Simulation summary

PBEsol ΔSCF on r²SCAN+rVV10 geometries run on clean m-HfO2(001) (remark: its lab check passed, but had no case like this; the surface is metastable, as it has a lower form; its calibration, in a metal, may not carry over) finished: Hf 4f7/2 binding energy (interior line, about 5 Å deep, referenced to the vacuum level, calibrated to one measured line) = 21.76 eV